crystal & system & functional & remark & closest Nb···N contact distance [Å] & mean Δ(bond vector) far from dopants [Å] \\
\hline
substrate-free HfO₂ film with a thickness of 6 cation layers, cut parallel to the (100) plane of the polar Pca21 crystal & spontaneous polarization along c, 1×2 cell, bare surfaces, co-doped with 1 Nb (on Hf) and 1 N (on O) per 51 Å², dopants in the outermost cation plane & r2SCAN+rVV10 & not checked against measurements; the doped film is only metastable & 1.89 & 0.01 \\